1. amorphous Hf2Si2O5N2, reaction Hf-N + H2 → Hf-H + H-N of one molecule with one Hf-N bond, at one 2.22 Å bond picked as typical, with the attacked Hf bonded to 3 O and 4 N, and the leaving N to 4 Hf at angles of 94°, 112° and 113° to the bond: r2SCAN+rVV10 (remark: this method missed its lab check on reaction energies; a learned potential made the glass; other bonds change too; the search is unsure in glasses with a metal; the attacked bond doesn't fully break; includes a lasting rearrangement of the glass) energy of reaction from the separated gas molecule and glass, negative when energetically favored 1.49 eV
2. otherwise hydrogen-terminated Si(110) surface, reaction SiH3Cl(g) → SiH2Cl* + H* (dissociative adsorption) at two top atoms that face each other across a trough (bare Si and bare Si), 1.25 nm² surface cell: r2SCAN+rVV10 (remark: not checked against measurements) adsorption energy before reaction (negative if bound) -0.24 eV, reaction energy from separated reactants to product -2.42 eV
3. pseudomorphic Si0.5Ge0.5 on Si(001), Ge atom (bonded to 1 Si at 2.42 Å and 2 Ge at 2.48 to 2.49 Å; 2.0 Å from the defect's centre; 6.1 Å into the Si0.5Ge0.5 from the interface) at a Si vacancy (charge -2; 4.9 Å into the Si0.5Ge0.5 from the interface) in a stack: HSE06 ΔSCF (remark: atoms' shifts narrowly missed their lab check; one small model of the interface) Ge 2p CLS vs. the same atom with the defect absent -1.15 eV
4. cubic Y2O3 in Ia-3, Al on Y's site, charge +2, C2 symmetry, local vibrational mode: the 2nd highest of 2, mainly a stretch of O-Al: DFT (r2SCAN) (remark: its lab check passed, but had no case like this; may lie within the host's longitudinal optical band) harmonic vibrational wavenumber 648 cm-1, harmonic LVM frequency with one ¹⁶O located 1.82 Å from the defect Al replaced by ¹⁸O 631 cm-1
5. monoclinic ZrO2 (P21/c) alloyed with Mg and Nb at 3.12% and 6.25% of the metal sites, respectively, relaxed lattice parameters and positions (zero stress), one Zr29Nb2MgO64 SQS, no configurational averaging: DFT (r2SCAN) (remark: not checked against measurements) energy difference from the polar Pca2_1 phase, E − E(Pca2_1) -48.2 meV per formula unit
6. bare W(110), C atom (bonded to H and 2 C, and to W of the surface; C-C 1.49 to 1.50 Å, C-surface W 2.36 Å) of intact adsorbed RuCp2, coverage 0.88 per nm²: PBEsol ΔSCF on r2SCAN+rVV10 geometries (remark: not checked against measurements; partly dissociated, with a bond stretched by over 18%) EB(C 1s) + Φ(adsorbate-free surface) − EB(C 1s, C bonded to H, 2 C and Ru in RuCp2 gas) -0.87 eV
7. amorphous In-Ga-Zn oxide (In:Ga:Zn = 5:1:6), O atom (neighbours Ga at 1.83 Å (which has 4 O), Zn at 1.98 Å (5 O), In at 2.14 Å (6 O), Zn at 2.35 Å (5 O)), defect-free, quenched sample 5, 1 eV broadening, energy scale calibrated to ZnO's measured peak: r2SCAN with half a core hole (remark: not checked against measurements; a learned potential made the glass) peak absorption cross section at the oxygen K edge (1st peak out of 2) 0.95 Mb, cross section at the 2nd of 2 maxima in the O K-edge NEXAFS 1.31 Mb
8. lone Pb adatom on an octahedrally coordinated (1T) ZrS2 monolayer: r2SCAN+rVV10 (remark: this method missed its lab check on metal adatoms; may depend on the cell and k-mesh) adsorption energy relative to the free atom (negative = bound) -2.374 eV
9. CdTe (cadmium(II) telluride) in F-43m, No. 216, Cd-site Al at the 30° Te-core Shockley partial, 1/6⟨112⟩ Burgers vector, ⟨110⟩ line direction, (111) glide plane, lowest-energy core among those tried, defects 18.5 Å apart along the line: HSE06 on r2SCAN geometries (remark: not checked against measurements) most stable charge state at the dislocation core with the Fermi level 57% of the way up the gap 1 e, thermodynamically stable defect charge state in bulk, EF at 57% of the band gap above the VBM 1 e
10. GaN (gallium mononitride), pair made of Li in an interstitial position and a substitutional Ca impurity at the Ga site (Li_i–Ca_Ga), charge +1, spin 1/2, about Cs symmetry, nucleus: Ga with 4 N at 1.92 to 1.96 Å, 1.96 Å from the atom with the most spin, mean of 2 alike: PBEsol on HSE06 geometries (remark: the isotropic part lacks core polarization) isotropic hyperfine parameter a(⁶⁹Ga) -58.9 MHz, axial hyperfine coupling constant b of ⁶⁹Ga (with A∥ = a + 2b) -1.77 MHz
11. reaction Ru(cyclo[C(C(CH3)2)CHCHC(CH3)CHCH])(chd)* → Ru(chd)* + cyclo[C(C(CH3)2)CHCHC(CH3)CHCH]* on Ru(10-11), chd: 1,3-cyclohexadiene: r2SCAN+rVV10//rev-vdW-DF2 (remark: this method puts whole depositions too far uphill; an adsorbate's ring lies on the surface, and has nearly left its metal) ΔEr (each adsorbed species calculated separately) -0.37 eV
12. Ga-Zn-O in the amorphous phase (Ga:Zn at. ratio 5:1), O atom (neighbours Ga at 1.87 Å (which has 5 O), Ga at 1.95 Å (6 O), Ga at 1.98 Å (5 O), Ga at 2.34 Å (4 O); 3.74 Å from the defect) at an O vacancy (charge 0; the missing O was bonded to 3 Ga; nearest metals Ga at 1.5 Å, Ga at 1.6 Å, Ga at 2.2 Å, Ga at 3.1 Å and Zn at 3.5 Å): HSE06 ΔSCF on r2SCAN geometries (remark: not checked against measurements; a learned potential made the glass) O 1s core-level binding energy shift relative to the O average in the defect-free film -0.20 eV
13. gaseous BCl3(NH3), name: amminetrichloroboron: binary-encounter-Bethe (BEB) theory on G0W0 levels//ωB97X-D3(BJ) (remark: not checked against measurements) electron-impact total ionization cross section (TICS) at 12 eV 0.416 Å², electron-impact total ionization cross section (TICS) at 15 eV 2.55 Å², electron-impact total ionization cross section (TICS) at 20 eV 6.13 Å², electron-impact total ionization cross section (TICS) at 30 eV 11.1 Å², electron-impact total ionization cross section (TICS) at 50 eV 15.0 Å², electron-impact total ionization cross section (TICS) at 70 eV 15.6 Å²
14. H3SiNMe2 on the clean RuO2(110) surface, molecular adsorption, coverage 0.85 nm⁻²: vdW-DF2 (remark: at best metastable, as a reacted form is lower in r2SCAN+rVV10) shortest N_ads–Ru_surf bond distance 2.45 Å
15. individual Ag adatom on a bare (-111)-oriented monoclinic HfO2 substrate: DFT (PBEsol) (remark: the same calculation in r2SCAN+rVV10 missed its lab check on metal adatoms) adsorption energy relative to the free atom (negative = bound) -0.766 eV
16. Si40C44H60 model of a-SiC:H at 42 at% H, reaction Si-CH3 + CH3OH → Si-OCH3 + CH4 of one molecule with one Si-CH3 bond, for cleavage of one typical Si–C bond of length 1.86 Å, Si center bound to 4 C, departing C bound to 3 H and 1 Si, angles at C of 107°, 113° and 114° to the bond: PBE0-D3(BJ) on r2SCAN+rVV10 geometries (remark: the same calculation in r2SCAN+rVV10 missed its lab check on reaction energies; the glass is a bond-switching model) net reaction energy (zero at infinitely separated molecule and glass, byproduct evolved as free gas, exothermic negative) -1.17 eV
17. interstitial H near the interface of SiO2 on Si0.75Ge0.25(110) strained to Si, 1.3 Å into the amorphous SiO2 from interface 1, bonded to 1 O at charge +1, bonded to 1 Si at charge -1: HISS (remark: one site in one model; its rebonding leaves an atom further out short of a bond; the same calculation in HSE06 missed its lab check) effective correlation energy U (negative for negative-U behavior), charge state 0 -0.29 eV
18. MeCpPtMe3 + O2 thermal ALD process for Pt on Pt(111), doses: 10 Pa for 2 s then 100 Pa for 10 s, with 5 s purges: a mean-field microkinetic model on optB88-vdW//rev-vdW-DF2 (worse than guessing on published processes) (remark: this model missed its lab check; the model has no sink for the precursor's carbon, so any that stays limits growth; self-limited growth) net Pt GPC at 300 °C 3.9 atoms/nm², net Pt GPC at 400 °C 3.4 atoms/nm²
19. a-In–Ga–Zn–O with cation ratio In:Ga:Zn = 1:3:2, O atom (bonded to 1 In and 2 Ga; 3.30 Å from the defect) at an O vacancy (charge 0; the missing O was bonded to 2 In and 1 Ga; nearest metals In at 1.3 Å, In at 1.8 Å, Ga at 2.9 Å, Zn at 3.3 Å and Zn at 3.5 Å): DFT (r2SCAN) (remark: not checked against measurements; a learned potential made the glass; with the core hole its sign may differ) initial-state O 1s core-level binding energy shift relative to the O average in the defect-free film -0.18 eV, O 1s binding energy shift without final-state effects, relative to the same atom in the absence of the defect -0.22 eV
20. Hf-site In near the a-HfO2/a-In3GaZn2O8 interface, 2.1 Å from interface 1 in a-HfO2, coordinated by 8 O: DFT (r2SCAN) (remark: one site in one model; one charge is only metastable; the same calculation in HSE06 missed its lab check) (0/-1) charge transition level above the VBM of amorphous In3GaZn2O8 -0.08 eV
21. a-In–Ga–Zn–O with cation ratio In:Ga:Zn = 1:3:6, Zn atom (bonded to 4 O; to 3 O without the defect; 3.88 Å from the defect) at an O vacancy with one H 2.9 Å away (charge -1; as H on metal; the missing O was bonded to 1 Ga and 2 Zn; the metals nearest to the vacant site are Ga at 1.5 Å, Zn at 1.7 Å, Zn at 1.8 Å, Zn at 2.7 Å and Ga at 3.3 Å): DFT (r2SCAN) (remark: not checked against measurements; a learned potential made the glass; metals trap two of the electrons, and in HSE06 such forms are almost never as stable as charge +1; without the cell's charged background, about 0.2 eV higher per unit of positive charge; with the core hole its sign may differ) initial-state Zn 1s core-level binding energy shift relative to the Zn average in the defect-free film -0.27 eV, Zn 1s binding energy shift without final-state effects, relative to the same atom in the absence of the defect -0.71 eV
22. reactant complex of the gas-phase protolysis MoHCp(CO)3 + HCOOH → Mo(HCOO)Cp(CO)3 + H2, calculated as a singlet: ωB97X-D3(BJ) H–H distance (bond formed in the reaction) 1.79 Å, H–H Mayer bond order (bond formed in the reaction) 0.05
23. [AsO2(C2O4)(OH)]²⁻ in aqueous solution, distorted tetrahedral, singlet, ligand bound by 1 carboxyl O; ligand, in any protonation state: oxalate: B3LYP-D4/C-PCM with no outer waters highest harmonic vibrational frequency 3736 cm-1
24. AlN (aluminium nitride), pair made of a substitutional Ti impurity at the Al site and a substitutional Li impurity at the Al site (Ti_Al–Li_Al), charge -2, spin 1/2, about Cs symmetry, nucleus: Li with 4 N at 1.99 to 2.08 Å, part of the defect, 2.9 Å from the atom with the most spin: hybrid DFT (HSE06) isotropic hyperfine constant a(⁷Li) -0.28 MHz, lithium-7 axial hyperfine parameter (A∥ − a_iso)/2 1.21 MHz, ⁷Li quadrupolar coupling constant CQ -0.12 MHz, site spin magnetisation (Voronoi-cell integration) 0.004 electrons